DFT results

When a C interstitial defect (C$_{\mathrm{i}}$) in ordered Mg$_{0.25}$Zn$_{0.75}$Se (P$\bar{4}$3m, no. 215) (alloy with ordered site occupancies, growth conditions best suited to forming the defect, μ_C − μ_C(elemental) = 0 eV) is calculated with r2SCAN with HSE06 band edges (remark: a lower state may be missing; an unsure finite-size correction; not checked against measurements), the formation energy with Fermi level at valence band top (charge +4) is 3.99 eV.
When the aqueous reaction HOCl + H16OSi10 (SMILES O[SiH]1[SiH]2[SiH2][SiH]3[SiH2][SiH]([SiH2]2)[SiH2][SiH]1[SiH2]3) → HCl + H16O2Si10 (SMILES O[Si]1(O)[SiH]2[SiH2][SiH]3[SiH2][SiH]([SiH2]2)[SiH2][SiH]1[SiH2]3) (non-ionized species at 1 mol·L⁻¹ in pure water, solvent not modeled explicitly) is calculated with PBE0-D3(BJ)/SMD//B3LYP-D4 (remark: checked against only a few measurements), the Gibbs energy of reaction at 25 °C is -341.4 kJ/mol.
We ran RPBE on a 2-atom Rh cluster on clean TiSi$_2$(001) in the C54 structure (lowest-energy isomer located, incl. any surface reaction) (remark: the same calculation in r2SCAN+rVV10 missed its lab check; may include a change of the surface itself; it reacts with the surface, and a lower structure may well be missing; the thin slab distorts; the surface is metastable, as it has a lower form) and found that its binding energy per atom against isolated adatoms (positive if bound) is 0.07 eV, its energy per atom relative to the bulk metal is -1.52 eV and its binding energy per atom against free atoms (positive if bound) is 6.51 eV.
We ran DFT (r2SCAN) on a •N≡Si2Ga dangling bond with an added F, near the interface of Si$_3$N$_4$ on polar-face GaN (1.3 Å inside the a-Si$_3$N$_4$ layer, measured from interface 1 with the Ga-face (0001) of GaN) (remark: one site in one model; the carrier is trapped on other atoms nearby; the site was built around H, so may be tight; a lower structure may be missing; the passivant also bonds to other atoms; not checked against measurements) and found that its binding energy (positive if bound) relative to a free F atom (charge 0 before and after) is 1.76 eV.
When a C interstitial defect (C$_{\mathrm{i}}$) in baddeleyite (zirconia) (total spin moment of 0 μB in the 0 charge state and 1 μB in the -1 charge state, with a metastable structure in the 0 charge state) is calculated with hybrid DFT (HSE06) (remark: one charge is never the lowest (negative U); the host also self-traps holes; such barriers missed their lab check, and real ones can be far lower), the Marcus capture barrier (hole capture at charge -1) is 0.85 eV.
When a W-for-Al substitution (W$_{\mathrm{Al}}$) in aluminum nitride (total magnetic moment 0 μB for q = +3 and 1 μB for q = +2) is calculated with DFT (r2SCAN) (remark: such values missed their lab check), the relaxation energy (charge +3, from the geometry of charge +2) is 0.77 eV, the Huang Rhys factor (charge +3, from the geometry of charge +2) is 13, the effective phonon energy (charge +3, along the +3/+2 configuration coordinate) is 50 meV, the relaxation energy (charge +2, from the geometry of charge +3) is 0.76 eV, the Huang Rhys factor (charge +2, from the geometry of charge +3) is 13 and the effective phonon energy (charge +2, along the +3/+2 configuration coordinate) is 49 meV.
When a Sc-for-Zr substitution (Sc$_{\mathrm{Zr}}$) in lead zirconate (Pbam, no. 55) is calculated with DFT (r2SCAN) (remark: this charge state isn't settled), the Bader charge of the Sc atom (defect charge +1) is 2.13 e and the Bader charge of the Sc atom (defect charge -1) is 2.11 e.
When a W interstitial defect (W$_{\mathrm{i}}$) in ordered In$_{0.25}$Al$_{0.75}$P (P$\bar{4}$3m, no. 215) (chemically ordered alloy) is calculated with DFT (r2SCAN), the Bader charge of the W atom (defect charge +3) is 0.74 e, the Bader charge of the W atom (defect charge +2) is 0.44 e, the Bader charge of the W atom (defect charge +1) is 0.11 e and the Bader charge of the W atom (defect charge 0) is -0.16 e.
We ran LAK on r2SCAN geometries on an O atom (bonded to 4 Zn; 3.87 Å from the defect) at interstitial H (charge +1; as a hydroxyl; nearest metals Zn at 2.5 Å, Ga at 2.5 Å, Zn at 2.5 Å, Zn at 2.6 Å and Zn at 2.7 Å) in non-crystalline Ga-Zn oxide of metal composition Ga:Zn = 1:5 (remark: such values missed their lab check; a learned potential made the glass) and found that its quadrupole coupling C_Q of ¹⁷O is -1.97 MHz.
We ran DFT (r2SCAN) on germanium nitride (P6$_3$/m, no. 176) (β-Si$_3$N$_4$ type, [10$\bar{1}$0] tension, other stress components relaxed) and found that its transverse strain (perpendicular to the load and to [0001], at 1% tensile strain) is -0.5 %, its transverse strain (perpendicular to the load and to [0001], at 2.5% tensile strain) is -1.1 %, its transverse strain (perpendicular to the load and to [0001], at 5% tensile strain) is -2.4 %, its transverse strain (perpendicular to the load and to [0001], at 7.5% tensile strain) is -3.5 %, its transverse strain (perpendicular to the load and to [0001], at 10% tensile strain) is -4.6 % and its transverse strain (perpendicular to the load and to [0001], at 12.5% tensile strain) is -5.7 %.
When Al on Zn's site next to a vacancy of Zn in zinc-blende ZnS (F-43m) (charge -1, Cs symmetry, local vibrational mode: the 2nd highest of 5 found about its light atoms) is calculated with RPBE at r2SCAN's lattice (remark: the defect has a further local mode, which wasn't calculated), the harmonic wavenumber (64-site cell, one k-point) is 416 cm-1.
When a vacancy–As defect pair (V$_{\mathrm{Ga}}$–As$_{\mathrm{Ga}}$) in gallium arsenide (q = 0, S = 1/2, approximately C1 symmetry) is calculated with DD-PBE0 on HSE06 geometries (remark: probably depends on the cell's size), the net spin on all the As atoms is 0.85 electrons and the net spin on all the Ga atoms is 0.15 electrons.
We ran r2SCAN+rVV10 on the ligand transfer F* + SiCl2(CH3)2 → Cl* + SiFCl(CH3)2, which hands Cl to a top Ga atom (originally bonded to 3 F and 2 O) on fluorinated β-Ga2O3(010), with 11.6 F per nm² (1.37 nm² cell) (remark: the surface is metastable, as it has a lower form) and found that its zero-point correction to the activation barrier (from the adsorbed state) is 0.00 eV, its zero-point correction to the transition-state energy (relative to the separated reactants) is 0.01 eV and its zero-point correction to the adsorption energy before reaction is 0 eV.
We ran DFT (r2SCAN) on an O atom (bonded to 4 In; 3.56 Å from the defect) at interstitial H (charge -1; as a hydroxyl; nearest metals In at 2.4 Å, In at 2.7 Å, In at 2.8 Å, Ga at 2.9 Å and In at 3.4 Å) in amorphous In-Ga-Zn-O (In:Ga:Zn = 10:1:1) (remark: such values missed their lab check; a learned potential made the glass; the structure isn't a minimum in HSE06; it may ionize in a larger cell; metals trap two of the electrons, and in HSE06 such forms are almost never as stable as charge +1; includes a lasting rearrangement of the glass) and found that its quadrupole coupling C_Q of ¹⁷O is 1.95 MHz and its field-gradient asymmetry η is 0.25.
We ran rev-vdW-DF2 on NbBr$_5$* → NbBr$_4$* + Br* on the Si-terminated NbSi$_2$(10$\bar{1}$2) surface with 6.5 CH$_3$/nm² preadsorbed (lateral cell area: 1.53 nm²) (remark: this method missed its lab check on clean surfaces' barriers; the barrier may be far too high, as the path may not begin at the reactant's lowest pose; the surface itself rearranges; the layer rearranges into a higher form than its reference, and a lower one may exist; may include a further rebuilding of the surface; any barrier to entering the layer is left out; only an estimate, as no saddle converged) and found that its energy of the transition state relative to the gas-phase reactant is -0.16 eV.
We ran r2SCAN+rVV10 on r2SCAN geometries on interstitially incorporated Ni in amorphous GeO$_2$ (in the 0 charge state, mean over the most stable site of each cell) (remark: not checked against measurements; a learned potential made the glass) and found that its solution energy (against bulk Ni) is 0.76 eV and its solution energy (against a free Ni atom) is -4.09 eV.
We ran HSE06 ΔSCF on r2SCAN+rVV10 geometries on a C atom (in a molecule with no bond to the surface; bonded to N and 3 C; one of 2 alike) of intact adsorbed Mo(NtBu)2(NMe2)2 on α-cristobalite SiO$_2$(101) surface with 2.4 OSi(CH3)3 and 2.4 OH groups per nm² (0.61 nm⁻² coverage) (remark: not checked against measurements; one of several forms of this termination) and found that its core-level C 1s binding-energy shift (relative to C bonded to N and 3 C in gaseous Mo(NtBu)2(NMe2)2) is -0.70 eV.
We ran rev-vdW-DF2 on the loss of one F atom from adsorbed CF$_3$C(O)CC(CF$_3$)O to the Rh(100) surface, leaving CF$_2$C(O)CC(CF$_3$)O* and F* (remark: this method missed its lab check) and found that its activation barrier from the adsorbed reactant is 0.98 eV.
When an O atom (bonded to 1 In and 3 Zn; 2.95 Å from the defect) at interstitial H (charge -1; as a hydroxyl; nearest metals Zn at 2.6 Å, Zn at 2.6 Å, Zn at 2.6 Å, Ga at 2.6 Å and Zn at 2.8 Å) in amorphous In-Ga-Zn-O (In:Ga:Zn = 1:3:6) is calculated with LAK on r2SCAN geometries (remark: such values missed their lab check; a learned potential made the glass; it may ionize in a larger cell; metals trap two of the electrons, and in HSE06 such forms are almost never as stable as charge +1; includes a lasting rearrangement of the glass), the quadrupole coupling C_Q of ¹⁷O is 2.14 MHz.
When an O atom (bonded to 3 In and 1 Ga; 3.49 Å from the defect) at interstitial H (charge -1; as a hydroxyl; nearest metals Ga at 2.3 Å, Ga at 2.6 Å, In at 2.6 Å, Ga at 2.6 Å and In at 2.7 Å) in non-crystalline In-Ga oxide of metal composition In:Ga = 1:1 is calculated with HSE06 on r2SCAN geometries (remark: such values missed their lab check; a learned potential made the glass; metals trap two of the electrons, and in HSE06 such forms are almost never as stable as charge +1; includes a lasting rearrangement of the glass), the quadrupole coupling C_Q of ¹⁷O is 1.92 MHz.
When a Re-for-Pd substitution (Re$_{\mathrm{Pd}}$) in palladium silicide (P$\bar{6}$2m, no. 189) (energetically preferred site among the inequivalent ones) is calculated with optB86b-vdW on r2SCAN geometries (remark: not checked against measurements), the solution energy (against bulk Re and bulk Pd) is 2.29 eV.
When a Si atom (bonded to 1 H at 1.48 Å, 2 Si at 2.34 to 2.36 Å and 1 Ge at 2.39 Å; bonded to the added H; 1.5 Å into the Si0.75Ge0.25 from the Si0.75Ge0.25/SiO2 interface at the channel's upper face) at a Si vacancy with added 3 H (charge +1; 2.9 Å into the Si0.75Ge0.25 from the Si0.75Ge0.25/SiO2 interface at the channel's upper face) in a stack of HfO$_2$/SiO$_2$ on Si$_{0.75}$Ge$_{0.25}$(001) pseudomorphically strained to Si is calculated with HSE06 ΔSCF (remark: atoms' shifts narrowly missed their lab check; one small model of the interface; the alloy is an ordered stand-in; the frozen core made Si's shifts 12% too large in test molecules), the core-level Si 2p binding-energy shift (relative to the mean line inside the Si0.75Ge0.25 without the defect) is 0.02 eV.
When a Li–B defect pair (Li$_{\mathrm{Mg}}$–B$_{\mathrm{Mg}}$) in magnesium oxide (charge -1, spin 1/2, about Cs symmetry, nucleus: B with 3 O at 1.51 to 1.58 Å, 1 Li at 2.50 Å and 2 Mg at 2.51 Å, part of the defect and with the most spin) is calculated with hybrid DFT (HSE06), the quadrupole coupling eQVzz/h of ¹¹B is -1.44 MHz, the field-gradient asymmetry η is 0.53, the net spin on the atom (in its Voronoi cell) is 0.653 electrons, the net s spin on the atom (in its PAW sphere) is 0.124 electrons and the net p spin on the atom (in its PAW sphere) is 0.273 electrons.
We ran PBEsol on rescaled r2SCAN geometries on a suspended (100)-oriented film, 0.66 nm in thickness, of cobalt monosilicide (P2$_1$3, no. 198) (12 atomic planes, top and bottom Co/Si-terminated and truncated 0.87 Å above the next Co/Si plane, ordered Cl adatoms on the top face at a coverage of 5.2 nm⁻², 300 K, in-plane transport along the better-conducting <100> axis) (remark: not checked against measurements; a lower magnetic state may have been missed; functionals differ widely on its moments) and found that its ballistic conductance per width is 3.33 G₀/nm, its ballistic conductance per cross-sectional area is 0.392 ×10¹⁵ S/m², its ratio to the bulk's ballistic conductance per area is 5.18, its ratio to the bulk's conductivity (at the same constant relaxation time) is 3.98, its share of the ballistic conductance in the majority spin channel is 52 % and its ratio to the clean film's ballistic conductance (along the same crystal direction) is 0.976.